Simulation summary

## wurtzite Al0.75Sc0.25N with Y on 8.33% of the cation sites, (0001) film at +2% biaxial strain, one quasi-random Al32Sc12Y4N48 cell, single domain
r2SCAN+rVV10 results
frozen-ion piezoelectric stress coefficient e33: -0.36 C/m²
ion-relaxation contribution to e33: 3.27 C/m²
frozen-ion elastic constant C33: 342 GPa

## amorphous SiO2 with 4.1 OH per nm², MoCl5 adsorbed on a full inhibitor layer of trimethoxy(phenyl)silane (bound by SiPh(OMe)3 + H* → SiC8H11O2* + CH4O; 2.1 per nm²), 1.45 nm² cell
rev-vdW-DF2//r2SCAN+rVV10 results
remark: not checked against measurements; one patch of a glass that a learned potential made; the slab has a lower form
molecular adsorption energy (negative if bound): -0.57 eV

## bare Mo(110) slab, MoCl5 adsorbed on a full inhibitor layer of N,N-dimethylaniline (bound by PhNMe2 → C8H10N* + ½ H2; 2.0 per nm²), less one molecule per cell,, 1.54 nm² supercell
r2SCAN+rVV10 results
nearest-neighbor distance from the molecule's Cl to surface Mo: 2.50 Å
smallest adsorbate–substrate Mo–Mo separation: 2.47 Å
h(Mo) of the precursor above the uppermost heavy atom of the unperturbed layer: -1.0 Å
net Bader charge of the adsorbed molecule: -1.93 e

## F on O's site in amorphous In-Ga-Zn oxide (In:Ga:Zn = 1:1:4), at an O site originally bonded to Zn at 1.99 Å, Zn at 2.03 Å, Zn at 2.04 Å, Zn at 2.09 Å, Fermi level at the conduction band minimum, against ½F2 and ½O2
HSE06 results
remark: a learned potential made the glass; not checked against measurements; one site in one model
energy of formation for charge state +1: -0.85 eV
energy of formation for charge state -1: 0.57 eV

## α-aluminium oxide, C replacing O (C_O), charge -1, spin 1/2, about C2 symmetry, nucleus: C with 4 Al at 1.88 to 1.97 Å, part of the defect and with the most spin
DD-PBE0 on HSE06 geometries results
isotropic HFCC for ¹³C: 29.1 MHz
¹³C anisotropic hyperfine parameter b (A∥ = a + 2b): 64.8 MHz
N↑ − N↓ in the atom's Voronoi cell: 0.738 electrons

## CH2C(O)CHC(CH2)O* + O* -> CH2C(O)CHC(CH)O* + OH* on Rh (111)
rev-vdW-DF2 results
remark: not checked against measurements
ΔE_rxn (species adsorbed separately): 0.83 eV

## diamond cubic elemental silicon, Cd interstitial defect (Cd_i), charge +1, spin 1/2, about Td symmetry, nucleus: Si with 4 Si at 2.35 to 2.36 Å, 4.72 Å from the atom with the most spin, mean of 4 alike
HSE06 results
remark: this charge is never the stable one; probably depends on the cell's size; the isotropic part lacks core polarization
A_iso(²⁹Si): -17.7 MHz
²⁹Si anisotropic hyperfine parameter b (with A∥ = a + 2b): -0.29 MHz

## NH2/NH-terminated β-Si3N4(0001) (6.0 NH2 nm⁻², 6.0 NH nm⁻²), reaction N-H* + ZrCp(NMe2)3 → N-Zr(C5H5)(NMe2)2* + HNMe2 (first ligand exchange), 1.50 nm² surface cell
ωB97M-V//r2SCAN+rVV10 results
remark: not checked against measurements
adsorption energy prior to reaction, negative for binding: -0.96 eV
energy change on going from the separated reactants to the separated products: -0.54 eV
energy change from the separated reactants to the separated products, at the energetically preferred site found: -0.66 eV
ΔE_rxn from the separated reactants to the adsorbed products, prior to desorption: -0.28 eV

## bare ruthenium(0001) versus amorphous HfO2, OH coverage 6.7 nm⁻², initial uptake of tetrakis(dimethylamido)hafnium after the inhibitor diethyl sulfide (100 Pa; a full layer wherever it stays), p_precursor = 10 Pa
transition-state theory on rev-vdW-DF2//r2SCAN+rVV10 (no better than guessing on published processes) results
remark: this method missed its lab check on sticking probabilities; first steps on ideal surfaces, not a film's selectivity; one patch of a glass that a learned potential made; this approach missed its lab check on selectivity; uptake on Ru(0001) is rough
lg of the substrate-to-substrate uptake rate ratio, Ru(0001) divided by HfO2, T = 150 °C: -15.6
lg of the substrate-to-substrate uptake rate ratio, Ru(0001) divided by HfO2, T = 250 °C: -14.7
lg of the substrate-to-substrate uptake rate ratio, Ru(0001) divided by HfO2, T = 350 °C: -13.8

## aluminium (space group Fm-3m), N interstitial defect (N_i), lowest-energy site, N coordinated by 4 Al, relative to gas-phase N2
r2SCAN+rVV10 on rescaled r2SCAN geometries results
remark: the same calculation in r2SCAN missed its lab check on heats of solution
solution energy without ZPE correction: -0.92 eV
ΔE_sol (with r2SCAN ZPE correction): -0.89 eV

## HF-aided reaction of liquid water with Si(SiH3)3-F (a cluster model of silicon after a halogen etch) that breaks the Si-F bond, associative pathway, 3 additional explicit waters, etchant concentration 1 mol/L
ωB97M-V/SMD//B3LYP-D4 results
remark: this method missed its lab check
effective activation Gibbs energy at 25 °C (maximum rise above the lowest preceding minimum, reactants included): 68.3 kJ mol⁻¹
log10 of the reaction rate per bond in 1/s from the Eyring equation at 25 °C with 1 M etchant: 0.8
base-10 logarithm of the second-order rate constant per bond in L/(mol·s) from the Eyring equation at 25 °C and infinite dilution: 0.8

## the gas-phase reaction Hf(MeCp)2(CH3)2 + cyclo[OSiH2OSiH2] → Hf(OSiH2OSiH2CH3)(MeCp)2(CH3), second reactant: a molecular model of a siloxane ring of two Si; surface modeled: silica
ωB97M-V//ωB97X-D3(BJ) results
remark: not checked against measurements
enthalpy change of the reaction at 298 K: -223.4 kJ mol⁻¹
Gibbs free energy change for the reaction at 100 °C and 1 bar: -165.7 kJ mol⁻¹
Gibbs free energy change for the reaction at 200 °C and 1 bar: -148.4 kJ mol⁻¹
Gibbs free energy change for the reaction at 300 °C and 1 bar: -130.8 kJ mol⁻¹
Gibbs free energy change for the reaction at 400 °C and 1 bar: -113.2 kJ mol⁻¹

## OH-terminated a-WO3 (4.1 OH/nm²) as a model for tungsten native oxide, reaction [C4H12NSi]H* + Ru(EtCp)2 → [C4H12NSi]Ru(EtCp)* + EtCpH (Ru(EtCp)2 = bis(ethylcyclopentadienyl)ruthenium) at a full inhibitor layer of bis(dimethylamino)dimethylsilane (bound by SiMe2(NMe2)2 + 2 H* → SiC4H13N* + C2H7N; 2.0 per nm²), 1.46 nm² surface unit cell, gas-phase pressure of 10 Pa
transition-state theory on ωB97M-V//r2SCAN+rVV10 results
remark: not checked against measurements; a structure isn't fully relaxed; from a constrained structure, not a true saddle; one patch of a glass that a learned potential made; the final products' energy is unknown; with estimated vibrations
log10 of net reaction events per site per second at 150 °C, disregarding competing reactions: -53.2
log10 of net reaction events per site per second at 250 °C, disregarding competing reactions: -43.3
log10 of net reaction events per site per second at 350 °C, disregarding competing reactions: -36.5

## Cl⁻ + MoCl dissociation channel of isolated MoCl2⁻
ωB97M-V//ωB97X-D3(BJ) results
remark: not checked against measurements
fragmentation energy at 0 K: 2.71 eV

## reaction Ir(MeCp)(chd)* → Ir(cyclo[CH2CHCHCHCHCH])(MeCp)* + H* on Ir(111) precovered with 5.0 O per nm², 1.61 nm² cell, chd: 1,3-cyclohexadiene
harmonic transition-state theory on r2SCAN+rVV10//rev-vdW-DF2 results
remark: the same calculation in rev-vdW-DF2 missed its lab check on clean surfaces' barriers; any barrier to entering the layer is left out; may be too fast, as any rise to the separated fragments isn't counted
log10 of the probability of reaction per impinging gas molecule at 300 °C, provided the layer does not block it: 0.0

## amorphous In-Ga-Zn-O (In:Ga:Zn = 2:3:1), O atom (bonded to 1 In and 2 Ga; 3.84 Å from the defect) at interstitial H (charge +1; as a hydroxyl; nearest metals Ga at 2.4 Å, In at 2.4 Å, Zn at 2.5 Å, Ga at 2.6 Å and Ga at 2.9 Å)
LAK on r2SCAN geometries results
remark: such values missed their lab check; a learned potential made the glass
¹⁷O quadrupole coupling constant (C_Q): 3.90 MHz

## supported Pd_5 cluster on Ru(0001) with a quarter-monolayer (2×2) adlayer of hcp-site O, unreacted adsorbed state
PBEsol results
remark: the same calculation in r2SCAN+rVV10 missed its lab check; a larger cell may hold a lower, longer shape; rests on an intact structure that is metastable against reacting with the surface
energy of the heaped or upright form less the flat-lying form: 1.04 eV

## interstitial H near the interface of nitrided SiO2 on the polar faces of 4H-SiC, 1.0 Å into the 4H-SiC from interface 1, the Si face, (0001), of 4H-SiC against nitrided SiO2, bonded to 1 C + 1 Si at charge +1, bonded to 2 Si at charge -1, Fermi level at the VBM of 4H-SiC, against H2 molecules
HSE06 results
remark: one site in one model; not checked against measurements
formation energy for a defect charge of +1: 0.16 eV
formation energy for a defect charge of 0: 2.38 eV

## the gas-phase ion-pair formation e⁻ + TeOBr2 → TeBr2⁺ + O⁻ + e⁻
CCSD(T)//ωB97X-D3(BJ) results
remark: not checked against measurements
thermodynamic energy threshold E_thr at 0 K: 10.81 eV

## gaseous MgH, name: magnesium monohydride
ωB97M-V//ωB97X-D3(BJ) results
remark: not checked against measurements
first vertical ionization energy: 6.88 eV
adiabatic ionisation potential (AIP): 6.85 eV
VEA: 0.75 eV
EA_ad: 0.84 eV
vertical detachment energy (VDE) of the anion: 0.87 eV

## migration of the N atom deeper into W at its (110) surface, 5.3 N/nm² (3/cell), weakest-bound adatom, surface → subsurface (≤ 2.15 Å deep), most stable site of each, rest on the surface
r2SCAN+rVV10 on rescaled rev-vdW-DF2 geometries results
remark: not checked against measurements
E_a (overall, without ZPE): 2.96 eV

## fluorite-type cobalt disilicide (space group Fm-3m), Re–vacancy pair moving on the Co sublattice, path: the lowest for long-range travel
PBEsol results
remark: not checked against measurements
E_m(ΔV/V_0 = -1.5%, hydrostatic strain): 2.438 eV
E_m(ΔV/V_0 = +1.5%, hydrostatic strain): 2.294 eV
activation energy for migration in the most favorable orientation, (001) biaxial strain of -2%: 2.345 eV
activation energy for migration in the most favorable orientation, (001) biaxial strain of +2%: 2.271 eV
activation energy for migration in the most favorable orientation, uniaxially stressed along [100] to -1% strain: 2.352 eV
activation energy for migration in the most favorable orientation, uniaxially stressed along [100] to +1% strain: 2.315 eV

## an isolated pair of neutral Cu and Ga atoms, lowest electronic state found, relative to the separate atoms
scalar-relativistic CCSD(T) results
remark: not checked against measurements
interatomic potential energy U(r) at r = 0.8 Å: 268.9 eV
interatomic potential energy U(r) at r = 1.1 Å: 58.74 eV
interatomic potential energy U(r) at r = 1.2 Å: 35.59 eV
interatomic potential energy U(r) at r = 1.3 Å: 21.74 eV
interatomic potential energy U(r) at r = 1.4 Å: 12.95 eV
interatomic potential energy U(r) at r = 1.5 Å: 7.360 eV

## GaEt3 adsorbed on fluorinated wurtzite ZnO(10-10), with 11.9 F per nm², molecularly adsorbed at 0.75 per nm²
RPBE-D3//r2SCAN+rVV10 results
remark: not checked against measurements; partly dissociated, with a bond stretched by over 18%; the surface is metastable, as it has a lower form; at best metastable, as a reacted form is lower in r2SCAN+rVV10; a bond of the surface opens
ΔE_ads (negative means binding): -1.08 eV